Calculated properties

We ran HSE06 hybrid DFT on Ni5Al3 (space group Cmmm, No. 65) ((100) biaxial strain, ε = +2%) (remark: without LO-TO splitting) and found that its highest Γ-point phonon frequency is 397 cm⁻¹. We ran PET-MAD-S 1.6 (machine-learned potential) on KTlH2Cl4 (space group I422, No. 97) (remark: without LO-TO splitting) and found that its highest Γ-point phonon frequency is 818 cm⁻¹.